crystal  symmetry  system  theory  remark  result  measured
RaTe  Fm-3m  temperature: 300  Boltzmann equation in r²SCAN  -  average lattice thermal conductivity at room temperature (r2SCAN) 5.09 W/(m·K); lowest principal lattice thermal conductivity at room temperature from the phonon Boltzmann equation with r2SCAN force constants 5.09 W/(m·K); κL anisotropy (max/min) at room temperature from the r²SCAN phonon BTE 1.00; r2SCAN Boltzmann-equation mean phonon linewidth relative to frequency at room temperature 1.13 %; ratio of coherence conductivity κc to total lattice thermal conductivity κL at room temperature (BTE with the r2SCAN functional) 0.51 %  -
IrP2  P21/c  temperature: 300  Boltzmann equation in r²SCAN  -  average lattice thermal conductivity at room temperature (r2SCAN) 51.2 W/(m·K); lowest principal lattice thermal conductivity at room temperature from the phonon Boltzmann equation with r2SCAN force constants 46.27 W/(m·K); κL anisotropy (max/min) at room temperature from the r²SCAN phonon BTE 1.16; r2SCAN Boltzmann-equation mean phonon linewidth relative to frequency at room temperature 0.32 %; ratio of coherence conductivity κc to total lattice thermal conductivity κL at room temperature (BTE with the r2SCAN functional) 0.19 %  -
BePt4S5  P-4m2  temperature: 300  Boltzmann equation in r²SCAN  -  average lattice thermal conductivity at room temperature (r2SCAN) 43.2 W/(m·K); lowest principal lattice thermal conductivity at room temperature from the phonon Boltzmann equation with r2SCAN force constants 15.52 W/(m·K); κL anisotropy (max/min) at room temperature from the r²SCAN phonon BTE 3.68; r2SCAN Boltzmann-equation mean phonon linewidth relative to frequency at room temperature 0.30 %; ratio of coherence conductivity κc to total lattice thermal conductivity κL at room temperature (BTE with the r2SCAN functional) 0.00 %  -
CuK2S2Se2V  P-1  temperature: 300  Boltzmann equation in r²SCAN  -  average lattice thermal conductivity at room temperature (r2SCAN) 0.60 W/(m·K); lowest principal lattice thermal conductivity at room temperature from the phonon Boltzmann equation with r2SCAN force constants 0.37 W/(m·K); κL anisotropy (max/min) at room temperature from the r²SCAN phonon BTE 2.81; r2SCAN Boltzmann-equation mean phonon linewidth relative to frequency at room temperature 6.13 %; ratio of coherence conductivity κc to total lattice thermal conductivity κL at room temperature (BTE with the r2SCAN functional) 30.78 %  -
CsO3SbSr  P213  temperature: 300  Boltzmann equation in r²SCAN  -  average lattice thermal conductivity at room temperature (r2SCAN) 0.50 W/(m·K); lowest principal lattice thermal conductivity at room temperature from the phonon Boltzmann equation with r2SCAN force constants 0.50 W/(m·K); κL anisotropy (max/min) at room temperature from the r²SCAN phonon BTE 1.00; r2SCAN Boltzmann-equation mean phonon linewidth relative to frequency at room temperature 6.85 %; ratio of coherence conductivity κc to total lattice thermal conductivity κL at room temperature (BTE with the r2SCAN functional) 41.17 %  -
BePo  P63mc  temperature: 300  Boltzmann equation in r²SCAN  -  average lattice thermal conductivity at room temperature (r2SCAN) 35.6 W/(m·K); lowest principal lattice thermal conductivity at room temperature from the phonon Boltzmann equation with r2SCAN force constants 34.54 W/(m·K); κL anisotropy (max/min) at room temperature from the r²SCAN phonon BTE 1.05; r2SCAN Boltzmann-equation mean phonon linewidth relative to frequency at room temperature 0.60 %; ratio of coherence conductivity κc to total lattice thermal conductivity κL at room temperature (BTE with the r2SCAN functional) 0.08 %  -
Cs4PbGe3  P-43n  temperature: 300  Boltzmann equation in r²SCAN  -  average lattice thermal conductivity at room temperature (r2SCAN) 0.21 W/(m·K); lowest principal lattice thermal conductivity at room temperature from the phonon Boltzmann equation with r2SCAN force constants 0.21 W/(m·K); κL anisotropy (max/min) at room temperature from the r²SCAN phonon BTE 1.00; r2SCAN Boltzmann-equation mean phonon linewidth relative to frequency at room temperature 6.51 %; ratio of coherence conductivity κc to total lattice thermal conductivity κL at room temperature (BTE with the r2SCAN functional) 49.47 %  -
Cr2S3  R-3c  temperature: 300  Boltzmann equation in r²SCAN  without scattering by spins  average lattice thermal conductivity at room temperature (r2SCAN) 24.8 W/(m·K); lowest principal lattice thermal conductivity at room temperature from the phonon Boltzmann equation with r2SCAN force constants 22.42 W/(m·K); κL anisotropy (max/min) at room temperature from the r²SCAN phonon BTE 1.31  Cr2S3 (phase not stated): thermal conductivity = 2.43 W/(m K)
BiCs2LiO3  P213  temperature: 300  Boltzmann equation in r²SCAN  -  average lattice thermal conductivity at room temperature (r2SCAN) 0.81 W/(m·K); lowest principal lattice thermal conductivity at room temperature from the phonon Boltzmann equation with r2SCAN force constants 0.81 W/(m·K); κL anisotropy (max/min) at room temperature from the r²SCAN phonon BTE 1.00; r2SCAN Boltzmann-equation mean phonon linewidth relative to frequency at room temperature 4.20 %; ratio of coherence conductivity κc to total lattice thermal conductivity κL at room temperature (BTE with the r2SCAN functional) 22.00 %  -
orthorhombic ZnGeN2  Pna21  temperature: 300  Boltzmann equation in r²SCAN  -  average lattice thermal conductivity at room temperature (r2SCAN) 64.0 W/(m·K); lowest principal lattice thermal conductivity at room temperature from the phonon Boltzmann equation with r2SCAN force constants 60.24 W/(m·K); κL anisotropy (max/min) at room temperature from the r²SCAN phonon BTE 1.11; r2SCAN Boltzmann-equation mean phonon linewidth relative to frequency at room temperature 0.72 %; ratio of coherence conductivity κc to total lattice thermal conductivity κL at room temperature (BTE with the r2SCAN functional) 0.33 %  -
BaNbO6RbSn  F-43m  temperature: 300  Boltzmann equation in r²SCAN  -  average lattice thermal conductivity at room temperature (r2SCAN) 9.2 W/(m·K); lowest principal lattice thermal conductivity at room temperature from the phonon Boltzmann equation with r2SCAN force constants 9.23 W/(m·K); κL anisotropy (max/min) at room temperature from the r²SCAN phonon BTE 1.00; r2SCAN Boltzmann-equation mean phonon linewidth relative to frequency at room temperature 1.70 %; ratio of coherence conductivity κc to total lattice thermal conductivity κL at room temperature (BTE with the r2SCAN functional) 4.00 %  -
BeGeP2Se2Zn2  P-4m2  temperature: 300  Boltzmann equation in r²SCAN  -  average lattice thermal conductivity at room temperature (r2SCAN) 27.6 W/(m·K); lowest principal lattice thermal conductivity at room temperature from the phonon Boltzmann equation with r2SCAN force constants 18.87 W/(m·K); κL anisotropy (max/min) at room temperature from the r²SCAN phonon BTE 1.70; r2SCAN Boltzmann-equation mean phonon linewidth relative to frequency at room temperature 0.66 %; ratio of coherence conductivity κc to total lattice thermal conductivity κL at room temperature (BTE with the r2SCAN functional) 0.32 %  -
BeP2Si  Pmc21  temperature: 300  Boltzmann equation in r²SCAN  -  average lattice thermal conductivity at room temperature (r2SCAN) 111.0 W/(m·K); lowest principal lattice thermal conductivity at room temperature from the phonon Boltzmann equation with r2SCAN force constants 97.81 W/(m·K); κL anisotropy (max/min) at room temperature from the r²SCAN phonon BTE 1.39; r2SCAN Boltzmann-equation mean phonon linewidth relative to frequency at room temperature 0.25 %; ratio of coherence conductivity κc to total lattice thermal conductivity κL at room temperature (BTE with the r2SCAN functional) 0.04 %  -
MgZn3O4  Pm-3m  temperature: 300  Boltzmann equation in r²SCAN  -  average lattice thermal conductivity at room temperature (r2SCAN) 13.0 W/(m·K); lowest principal lattice thermal conductivity at room temperature from the phonon Boltzmann equation with r2SCAN force constants 13.03 W/(m·K); κL anisotropy (max/min) at room temperature from the r²SCAN phonon BTE 1.00; r2SCAN Boltzmann-equation mean phonon linewidth relative to frequency at room temperature 4.10 %; ratio of coherence conductivity κc to total lattice thermal conductivity κL at room temperature (BTE with the r2SCAN functional) 5.00 %  -
AlGeTc  I4mm  temperature: 300  Boltzmann equation in r²SCAN  -  average lattice thermal conductivity at room temperature (r2SCAN) 19.4 W/(m·K); lowest principal lattice thermal conductivity at room temperature from the phonon Boltzmann equation with r2SCAN force constants 15.11 W/(m·K); κL anisotropy (max/min) at room temperature from the r²SCAN phonon BTE 1.42; r2SCAN Boltzmann-equation mean phonon linewidth relative to frequency at room temperature 0.54 %; ratio of coherence conductivity κc to total lattice thermal conductivity κL at room temperature (BTE with the r2SCAN functional) 0.47 %  -
Mo6S6Se2Th  P-1  temperature: 300  Boltzmann equation in r²SCAN  -  average lattice thermal conductivity at room temperature (r2SCAN) 3.28 W/(m·K); lowest principal lattice thermal conductivity at room temperature from the phonon Boltzmann equation with r2SCAN force constants 2.76 W/(m·K); κL anisotropy (max/min) at room temperature from the r²SCAN phonon BTE 1.44; mode-averaged phonon linewidth normalized by frequency at room temperature with the r2SCAN meta-GGA 0.9 %; ratio of coherence conductivity κc to total lattice thermal conductivity κL at room temperature (BTE with the r2SCAN functional) 3.34 %  -
chalcopyrite BeCN2  I-42d  temperature: 300  Boltzmann equation in r²SCAN  -  average lattice thermal conductivity at room temperature (r2SCAN) 420.0 W/(m·K); lowest principal lattice thermal conductivity at room temperature from the phonon Boltzmann equation with r2SCAN force constants 410.78 W/(m·K); κL anisotropy (max/min) at room temperature from the r²SCAN phonon BTE 1.07; r2SCAN Boltzmann-equation mean phonon linewidth relative to frequency at room temperature 0.08 %; ratio of coherence conductivity κc to total lattice thermal conductivity κL at room temperature (BTE with the r2SCAN functional) 0.24 %  -
Ga2HfN4Zn  I-42m  temperature: 300  Boltzmann equation in r²SCAN  -  average lattice thermal conductivity at room temperature (r2SCAN) 44.8 W/(m·K); lowest principal lattice thermal conductivity at room temperature from the phonon Boltzmann equation with r2SCAN force constants 41.78 W/(m·K); κL anisotropy (max/min) at room temperature from the r²SCAN phonon BTE 1.11; r2SCAN Boltzmann-equation mean phonon linewidth relative to frequency at room temperature 0.39 %; ratio of coherence conductivity κc to total lattice thermal conductivity κL at room temperature (BTE with the r2SCAN functional) 0.28 %  -
δ-B3LaO6  -  temperature: 300  Boltzmann equation in r²SCAN  -  average lattice thermal conductivity at room temperature (r2SCAN) 5.9 W/(m·K); lowest principal lattice thermal conductivity at room temperature from the phonon Boltzmann equation with r2SCAN force constants 5.71 W/(m·K); κL anisotropy (max/min) at room temperature from the r²SCAN phonon BTE 1.06; r2SCAN Boltzmann-equation mean phonon linewidth relative to frequency at room temperature 1.25 %; ratio of coherence conductivity κc to total lattice thermal conductivity κL at room temperature (BTE with the r2SCAN functional) 10.25 %  -
CuGaTe4Zn2  I-4  temperature: 300  Boltzmann equation in r²SCAN  -  average lattice thermal conductivity at room temperature (r2SCAN) 12.1 W/(m·K); lowest principal lattice thermal conductivity at room temperature from the phonon Boltzmann equation with r2SCAN force constants 11.15 W/(m·K); κL anisotropy (max/min) at room temperature from the r²SCAN phonon BTE 1.12; r2SCAN Boltzmann-equation mean phonon linewidth relative to frequency at room temperature 0.92 %; ratio of coherence conductivity κc to total lattice thermal conductivity κL at room temperature (BTE with the r2SCAN functional) 0.96 %  -
ordered Cs2Ga0.5Al0.5Bi2  Pnma  temperature: 300  Boltzmann equation in r²SCAN  -  average lattice thermal conductivity at room temperature (r2SCAN) 0.29 W/(m·K); lowest principal lattice thermal conductivity at room temperature from the phonon Boltzmann equation with r2SCAN force constants 0.22 W/(m·K); κL anisotropy (max/min) at room temperature from the r²SCAN phonon BTE 1.76; r2SCAN Boltzmann-equation mean phonon linewidth relative to frequency at room temperature 3.67 %; ratio of coherence conductivity κc to total lattice thermal conductivity κL at room temperature (BTE with the r2SCAN functional) 20.49 %  -
AlBO3  P6322  temperature: 300  Boltzmann equation in r²SCAN  -  average lattice thermal conductivity at room temperature (r2SCAN) 30.1 W/(m·K); lowest principal lattice thermal conductivity at room temperature from the phonon Boltzmann equation with r2SCAN force constants 29.65 W/(m·K); κL anisotropy (max/min) at room temperature from the r²SCAN phonon BTE 1.05; r2SCAN Boltzmann-equation mean phonon linewidth relative to frequency at room temperature 0.70 %; ratio of coherence conductivity κc to total lattice thermal conductivity κL at room temperature (BTE with the r2SCAN functional) 1.00 %  -
Ga2O5Pt  C2/m  temperature: 300  Boltzmann equation in r²SCAN  -  average lattice thermal conductivity at room temperature (r2SCAN) 17.9 W/(m·K); lowest principal lattice thermal conductivity at room temperature from the phonon Boltzmann equation with r2SCAN force constants 6.61 W/(m·K); κL anisotropy (max/min) at room temperature from the r²SCAN phonon BTE 4.86; r2SCAN Boltzmann-equation mean phonon linewidth relative to frequency at room temperature 1.07 %; ratio of coherence conductivity κc to total lattice thermal conductivity κL at room temperature (BTE with the r2SCAN functional) 1.53 %  -
chalcopyrite MgP2Si  -  temperature: 300  Boltzmann equation in r²SCAN  -  average lattice thermal conductivity at room temperature (r2SCAN) 26.5 W/(m·K); lowest principal lattice thermal conductivity at room temperature from the phonon Boltzmann equation with r2SCAN force constants 26.11 W/(m·K); κL anisotropy (max/min) at room temperature from the r²SCAN phonon BTE 1.02; r2SCAN Boltzmann-equation mean phonon linewidth relative to frequency at room temperature 0.58 %; ratio of coherence conductivity κc to total lattice thermal conductivity κL at room temperature (BTE with the r2SCAN functional) 0.85 %  -
ZnAl2SiAs4  I-42m  temperature: 300  Boltzmann equation in r²SCAN  -  average lattice thermal conductivity at room temperature (r2SCAN) 30.5 W/(m·K); lowest principal lattice thermal conductivity at room temperature from the phonon Boltzmann equation with r2SCAN force constants 30.40 W/(m·K); κL anisotropy (max/min) at room temperature from the r²SCAN phonon BTE 1.01; r2SCAN Boltzmann-equation mean phonon linewidth relative to frequency at room temperature 0.42 %; ratio of coherence conductivity κc to total lattice thermal conductivity κL at room temperature (BTE with the r2SCAN functional) 0.32 %  -
AlBeO6ScTi  P212121  temperature: 300  Boltzmann equation in r²SCAN  -  average lattice thermal conductivity at room temperature (r2SCAN) 9.1 W/(m·K); lowest principal lattice thermal conductivity at room temperature from the phonon Boltzmann equation with r2SCAN force constants 8.33 W/(m·K); κL anisotropy (max/min) at room temperature from the r²SCAN phonon BTE 1.15; r2SCAN Boltzmann-equation mean phonon linewidth relative to frequency at room temperature 1.37 %; ratio of coherence conductivity κc to total lattice thermal conductivity κL at room temperature (BTE with the r2SCAN functional) 8.89 %  -
AsCaMg2P  P3m1  temperature: 300  Boltzmann equation in r²SCAN  -  average lattice thermal conductivity at room temperature (r2SCAN) 5.9 W/(m·K); lowest principal lattice thermal conductivity at room temperature from the phonon Boltzmann equation with r2SCAN force constants 4.70 W/(m·K); κL anisotropy (max/min) at room temperature from the r²SCAN phonon BTE 1.40; r2SCAN Boltzmann-equation mean phonon linewidth relative to frequency at room temperature 1.07 %; ratio of coherence conductivity κc to total lattice thermal conductivity κL at room temperature (BTE with the r2SCAN functional) 1.24 %  -
GaKSi7Te12  P1  temperature: 300  Boltzmann equation in r²SCAN  -  average lattice thermal conductivity at room temperature (r2SCAN) 0.34 W/(m·K); lowest principal lattice thermal conductivity at room temperature from the phonon Boltzmann equation with r2SCAN force constants 0.31 W/(m·K); κL anisotropy (max/min) at room temperature from the r²SCAN phonon BTE 1.27; r2SCAN Boltzmann-equation mean phonon linewidth relative to frequency at room temperature 3.52 %; ratio of coherence conductivity κc to total lattice thermal conductivity κL at room temperature (BTE with the r2SCAN functional) 24.21 %  -
AuInO2  R-3m  temperature: 300  Boltzmann equation in r²SCAN  -  average lattice thermal conductivity at room temperature (r2SCAN) 25.4 W/(m·K); lowest principal lattice thermal conductivity at room temperature from the phonon Boltzmann equation with r2SCAN force constants 20.47 W/(m·K); κL anisotropy (max/min) at room temperature from the r²SCAN phonon BTE 1.73; r2SCAN Boltzmann-equation mean phonon linewidth relative to frequency at room temperature 1.11 %; ratio of coherence conductivity κc to total lattice thermal conductivity κL at room temperature (BTE with the r2SCAN functional) 0.34 %  -
BaKSi2Te8TlZn2  P222  temperature: 300  Boltzmann equation in r²SCAN  -  average lattice thermal conductivity at room temperature (r2SCAN) 0.36 W/(m·K); lowest principal lattice thermal conductivity at room temperature from the phonon Boltzmann equation with r2SCAN force constants 0.21 W/(m·K); κL anisotropy (max/min) at room temperature from the r²SCAN phonon BTE 2.92; r2SCAN Boltzmann-equation mean phonon linewidth relative to frequency at room temperature 6.11 %; ratio of coherence conductivity κc to total lattice thermal conductivity κL at room temperature (BTE with the r2SCAN functional) 31.36 %  -
CoS2Zn  I-42d  temperature: 300  Boltzmann equation in r²SCAN  without scattering by spins  average lattice thermal conductivity at room temperature (r2SCAN) 35.6 W/(m·K); lowest principal lattice thermal conductivity at room temperature from the phonon Boltzmann equation with r2SCAN force constants 35.06 W/(m·K); κL anisotropy (max/min) at room temperature from the r²SCAN phonon BTE 1.04  -
LuOSe  C2/m  temperature: 300  Boltzmann equation in r²SCAN  -  average lattice thermal conductivity at room temperature (r2SCAN) 8.4 W/(m·K); lowest principal lattice thermal conductivity at room temperature from the phonon Boltzmann equation with r2SCAN force constants 7.44 W/(m·K); κL anisotropy (max/min) at room temperature from the r²SCAN phonon BTE 1.27; r2SCAN Boltzmann-equation mean phonon linewidth relative to frequency at room temperature 1.34 %; ratio of coherence conductivity κc to total lattice thermal conductivity κL at room temperature (BTE with the r2SCAN functional) 1.62 %  -